First-principles data

At the r²SCAN+rVV10 level, I-42d CuGaS2(110) on F-43m BeSe(110) (remark: this method missed its lab check) shows a conduction band offset E_c(CuGaS2) − E_c(BeSe) of -0.90 eV.